Simulation summary

When AsCuPY (space group P4/nmm) is calculated with LDA, the average DOS within approximately ±0.4 eV of the Fermi level is 0.225 states/eV per atom. We ran PBEsol on Ti_Sc in Ga2Ge2ScZr (space group C2) (1 out of 6) and found that its average DOS within approximately ±0.4 eV of the Fermi level is 0.416 states/eV per atom. When Zn_Pt (site 2 of 2) in Pt3Ta (space group Pmmn) (with 8.33% zinc) is calculated with r2SCAN, the average DOS within approximately ±0.4 eV of the Fermi level is 0.411 states/eV per atom. We ran GFN1-xTB (tight binding) on neutral C_i in CGeSi2 (space group P-4m2) (32-atom supercell) and found that its average DOS within approximately ±0.4 eV of the Fermi level is 0.155 states/eV per atom. We ran r2SCAN on K_La (site 1 of 2) in LaY (space group P3m1) (with 7.14% potassium) and found that its average DOS within approximately ±0.4 eV of the Fermi level is 1.435 states/eV per atom. We ran PBEsol on Ge_Al in AlGaNP (space group R3m) (1 out of 7) and found that its average DOS within approximately ±0.4 eV of the Fermi level is 0.126 states/eV per atom. We ran r²SCAN+SOC on AuTh (space group Cmcm) and found that its average DOS within approximately ±0.4 eV of the Fermi level is 0.938 states/eV per atom. When ordered TiTa0.5Nb0.5Ru2 (space group P4/mmm) is calculated with r2SCAN, the average DOS within approximately ±0.4 eV of the Fermi level is 0.763 states/eV per atom. We ran PBEsol on Cd_Al (site 2 of 3) in ordered Nb0.5Ta0.5Al3 (space group Cmmm) (1 out of 24) and found that its average DOS within approximately ±0.4 eV of the Fermi level is 0.214 states/eV per atom. When Pb substituting for Cd (next to 8 Cd and 2 Sb) in Cd6SnSb (space group P4/mmm) (4.17% Pb) is calculated with r2SCAN, the average DOS within approximately ±0.4 eV of the Fermi level is 0.322 states/eV per atom. When Hf3Si2 (space group P4/mbm) is calculated with PBEsol, the average DOS within approximately ±0.4 eV of the Fermi level is 0.654 states/eV per atom. We ran r2SCAN on a neutral Nb vacancy (site 1 of 2) in TiNb2TaC4 (space group P2/m) (32-atom cell) and found that its average DOS within approximately ±0.4 eV of the Fermi level is 0.256 states/eV per atom. When neutral V_Ti in MoN2Ti (space group P-6m2) (36-atom supercell) is calculated with r²SCAN+rVV10, the average DOS within approximately ±0.4 eV of the Fermi level is 0.267 states/eV per atom. We ran LDA on neutral V_S (site 4 of 4) in ordered Ta0.75Nb0.25S2 (space group Cm) (24-atom supercell) (remark: doubtful) and found that its average DOS within approximately ±0.4 eV of the Fermi level is 0.521 states/eV per atom. We ran LDA on N_C in AlCNbTi (space group P-6m2) (with 25% nitrogen) and found that its average DOS within approximately ±0.4 eV of the Fermi level is 0.379 states/eV per atom. We ran r²SCAN+D3(BJ) on Sb_Se (site 7 of 7) in ordered NbWS0.5Se3.5 (space group Pm) (with 7.14% antimony) and found that its average DOS within approximately ±0.4 eV of the Fermi level is 0.335 states/eV per atom.